First-principles data

CdZnSeS [R3m] was studied in r2SCAN+rVV10, where its maximum directional lattice thermal conductivity at room temperature from the Boltzmann transport equation with r2SCAN equals 5.58 W/(m·K).
Within DFT (r2SCAN), vacancy-ordered double perovskite Rb2PtCl6 [Fm-3m] is found to have a maximum directional lattice thermal conductivity at room temperature from the Boltzmann transport equation with r2SCAN of 0.56 W/(m·K) and a proportion of κ_lat remaining with grain-boundary scattering in 50 nm grains at room temperature (r²SCAN meta-GGA) of 85.5 %.
Within DFT (r2SCAN), ZnIn2GeN4 [#121] is found to have a maximum directional lattice thermal conductivity at room temperature from the Boltzmann transport equation with r2SCAN of 38.94 W/(m·K).
Within r2SCAN+rVV10, Cd4ZnSe5 [#160] is found to have a maximum directional lattice thermal conductivity at room temperature from the Boltzmann transport equation with r2SCAN of 4.22 W/(m·K).
KGe3As3 [#62] was studied in DFT (r2SCAN), where its maximum directional lattice thermal conductivity at room temperature from the Boltzmann transport equation with r2SCAN equals 5.09 W/(m·K).
TlPd2S3 [#164] was studied in DFT (r2SCAN), where its maximum directional lattice thermal conductivity at room temperature from the Boltzmann transport equation with r2SCAN equals 2.40 W/(m·K).
Within DFT (r2SCAN), ZnIn2SnP4 [#82] (temperature: 300) is found to have a maximum directional lattice thermal conductivity at room temperature from the Boltzmann transport equation with r2SCAN of 41.97 W/(m·K), an isotope-pure κph at room temperature, averaged over directions (BTE, r2SCAN) of 43.48 W/(m·K), a four-phonon contribution to the total scattering rate of heat-carrying phonons at room temperature (BTE, r2SCAN) of 20.2 %, a MFP below which phonons contribute 50% of κ_lat at room temperature (r²SCAN, BTE) of 497.1 nm, a phononic thermal conductivity κph parallel to the crystallographic a axis at room temperature from the BTE at the r2SCAN level of 41.97 W/(m·K) and a κph(300 K) parallel to b from the Peierls–Boltzmann equation at the r²SCAN level of 41.97 W/(m·K).
Na2GeO3 [#36] was studied in DFT (r2SCAN), where its maximum directional lattice thermal conductivity at room temperature from the Boltzmann transport equation with r2SCAN equals 6.18 W/(m·K).
Within DFT (r2SCAN), Cd3ZnO4 [#31] is found to have a maximum directional lattice thermal conductivity at room temperature from the Boltzmann transport equation with r2SCAN of 8.20 W/(m·K).
Within DFT (r2SCAN), BeAl2S4 [#82] (temperature: 300) is found to have a maximum directional lattice thermal conductivity at room temperature from the Boltzmann transport equation with r2SCAN of 27.27 W/(m·K), an isotope-pure κph at room temperature, averaged over directions (BTE, r2SCAN) of 24.54 W/(m·K), a four-phonon contribution to the total scattering rate of heat-carrying phonons at room temperature (BTE, r2SCAN) of 4.4 %, a MFP below which phonons contribute 50% of κ_lat at room temperature (r²SCAN, BTE) of 109.2 nm, a phononic thermal conductivity κph parallel to the crystallographic a axis at room temperature from the BTE at the r2SCAN level of 22.63 W/(m·K) and a κph(300 K) parallel to b from the Peierls–Boltzmann equation at the r²SCAN level of 22.63 W/(m·K).
Within r2SCAN+rVV10, Al2BiAs [I-42d] is found to have a maximum directional lattice thermal conductivity at room temperature from the Boltzmann transport equation with r2SCAN of 20.43 W/(m·K).
ZnGaAsS [R3m] was studied in r2SCAN+rVV10, where its maximum directional lattice thermal conductivity at room temperature from the Boltzmann transport equation with r2SCAN equals 22.78 W/(m·K).